formula	space group	system	functional	result
Hf$_2$Rh$_5$Au	No. 55	-	r2SCAN	bare Drude plasma energy 4.54 eV; lowest of the three principal unscreened plasma energies 4.14 eV; first (lowest) plasmon energy 21.96 eV; absorptance averaged over the solar spectrum in the opaque limit 42 %; VLT (10 nm film) 23 %; bandwidth of hyperbolic dispersion 0.00 eV
MgRh$_2$Sn	No. 123	Sn-119 Mossbauer data	r2SCAN	Sn isomer shift δ (vs. CaSnO$_3$ or SnO$_2$) 1.27 mm/s; Sn Mössbauer ΔE$_Q$ -0.38 mm/s; Sn-site V$_{zz}$ 4.64 ×10²¹ V/m²; EFG asymmetry parameter η at the Sn site 0.00
Zr5Si2Bi	I4/mcm	-	r2SCAN	interband part of Im ε(ω) at a photon energy of 0.5 eV 65; interband part of Im ε(ω) at a photon energy of 0.75 eV 43; interband part of Im ε(ω) at a photon energy of 1 eV 25; interband part of Im ε(ω) at a photon energy of 1.25 eV 19; interband part of Im ε(ω) at a photon energy of 1.5 eV 20; interband part of Im ε(ω) at a photon energy of 2 eV 16
Li$_2$OsBr$_6$	No. 162	-	r²SCAN+rVV10	nearest-neighbour bond length d(Os–Br) 2.50 angstrom; nearest-neighbour bond length d(Li–Br) 2.67 angstrom
GdCrSO$_6$	No. 163	-	HSE06	theoretical bandgap 4.61 eV
ScZr$_2$Ni$_4$Ge$_2$Si$_2$	No. 71	-	r2SCAN	shear modulus μ 103 GPa; Young's modulus 254 GPa; Poisson's ratio σ 0.24; mass density 6.89 g/cc; bulk modulus of elasticity 161 GPa; universal anisotropy index A^U 0.06
V$_2$Te$_3$	No. 11	-	r2SCAN	nearest-neighbour bond length d(V–Te) 2.61 angstrom
NiFeCl$_6$	No. 12	-	r²SCAN+U+rVV10 shifted to the HSE06 gap	refractive index n$_b$ at 589 nm 2.06; n(589 nm) at 22° from the a axis 2.33; refractive index (589 nm, 44° from c) 2.98
La$_2$RhAl$_3$	No. 166	-	r2SCAN	interband part of Im ε(ω) at a photon energy of 3 eV 14; interband part of Im ε(ω) at a photon energy of 5 eV 7.7
Cs$_3$Ce$_3$YS$_8$	No. 166	-	r²SCAN+rVV10	nearest-neighbour bond length d(Y–S) 2.77 angstrom; nearest-neighbour bond length d(Ce–S) 2.81 angstrom; nearest-neighbour bond length d(Cs–S) 3.50 angstrom
Sc$_2$HfAl$_9$	No. 123	-	r2SCAN	intensity reflection coefficient at 450 nm 58 %; intensity reflection coefficient at 550 nm 58 %; intensity reflection coefficient at 633 nm 54 %; intensity reflection coefficient at 650 nm 53 %
V$_{10}$Si$_6$P	No. 162	-	r2SCAN	B$_0$ 199 GPa
ordered Hf$_{0.5}$Zr$_{0.5}$Sb$_{0.5}$As$_{0.5}$	No. 164	-	r2SCAN	real part of the dielectric constant at a wavelength of 633 nm 4.3; imaginary permittivity ε″ at 633 nm 16
CsCoUSe$_3$	No. 11	-	r²SCAN+rVV10	nearest-neighbour bond length d(Co–Se) 2.45 angstrom; nearest-neighbour bond length d(U–Se) 2.84 angstrom; nearest-neighbour bond length d(Cs–Se) 3.60 angstrom
Tl$_2$SnS$_3$	No. 2	-	r²SCAN+rVV10	enthalpy of formation -0.47 eV atom⁻¹
C12H14AgN3O3S	No. 7	-	r²SCAN+rVV10 shifted to the HSE06 gap	refractive index (589 nm, 4° from c) 1.66; refractive index n$_b$ at 589 nm 1.92; refractive index at 589 nm nearly normal to the bc plane 2.05
CaAuF$_5$	No. 2	-	r2SCAN	stiffness coefficient c$_{11}$ 119 GPa; stiffness coefficient c$_{12}$ 1.5 GPa; stiffness coefficient c$_{13}$ 11.0 GPa; stiffness coefficient c$_{22}$ 22.1 GPa; stiffness coefficient c$_{23}$ 18.8 GPa; stiffness coefficient c$_{33}$ 46.0 GPa
LaInBr$_4$	No. 166	-	r²SCAN+rVV10 shifted to the HSE06 gap	photon energy hν at the 1 per micron onset of direct absorption 3.66 eV; theoretical absorption onset energy minus bandgap 0.06 eV; photon energy hν at the 10 per micron onset of direct absorption 4.11 eV; direct-transition absorption coefficient α(589 nm) 0.00 per μm; theoretical maximum power conversion efficiency of a 0.5 μm thick solar cell from direct absorption 0.7 %
Ba5SrZn4	P4/mmm	-	r2SCAN	free-carrier plasma frequency 2.98 eV; rms band velocity at the Fermi level 4.00 ×10⁵ m/s; ρ$_0$ × λ 24.0 ×10⁻¹⁶ Ω m²; smallest principal plasma frequency 1.80 eV; ω$_p$,max 3.42 eV; resistivity–mean free path product along the best axis 18.0 ×10⁻¹⁶ Ω m²
α′-AlH$_3$	-	-	r2SCAN	mean Al Bader volume 4.6 Å3; mean H Bader volume 10.5 Å3
La3Ag8Al3	C2/m	-	r2SCAN	La 5d projected DOS at the Fermi level (states/eV per La atom) 1.12; La 4f projected DOS at the Fermi level (states/eV per La atom) 0.10; Ag 4d projected DOS at the Fermi level (states/eV per Ag atom) 0.065; Al 3p projected DOS at the Fermi level (states/eV per Al atom) 0.80
ordered Sc$_3$Te$_{0.5}$Se$_{1.5}$	No. 11	-	r2SCAN	electronic density of states at the Fermi level N(E$_F$) 0.47 per eV per atom
YFe$_2$GeSi	No. 107	-	r2SCAN	nearest-neighbour bond length d(Fe–Si) 2.39 angstrom; nearest-neighbour bond length d(Ge–Si) 2.44 angstrom; nearest-neighbour bond length d(Y–Si) 3.00 angstrom
Ce5V2O12	P1	-	r²SCAN+U	magnetization M 0.32 μ_B/atom
Y$_3$UO$_7$	No. 63	-	r²SCAN+U	hole effective mass along the c axis 5.5 mₑ
Ti3Pd3Pt2	Pmmm	-	r2SCAN	theoretical bandgap 0.00 eV
AgCu4(PO4)3	C2/c	-	r2SCAN	enthalpy of formation -1.60 eV atom⁻¹
YAgAu2Ga2	P-3m1	-	r2SCAN	B$_0$ 99 GPa
BaMnCm2S5	I4/mcm	-	r2SCAN	mean Ba Bader volume 26.0 Å3; mean Mn Bader volume 12.7 Å3; average Bader volume of Cm 18.9 Å3; mean S Bader volume 26.5 Å3
HfTaNiSi$_2$	No. 12	-	r2SCAN	real part of the dielectric constant at a wavelength of 633 nm 5.6; imaginary permittivity ε″ at 633 nm 20
NiIrGaAl	No. 99	-	r2SCAN	Ga 4p PDOS per atom integrated over occupied states 2.3; occupied Ga 4p band centre relative to E$_F$ -5.11 eV; Al 3p PDOS per atom integrated over occupied states 2.2; occupied Al 3p band centre relative to E$_F$ -5.09 eV
Cu2AuSnSe4	I-42m	-	r2SCAN	electronic density of states at the Fermi level N(E$_F$) 0.51 per eV per atom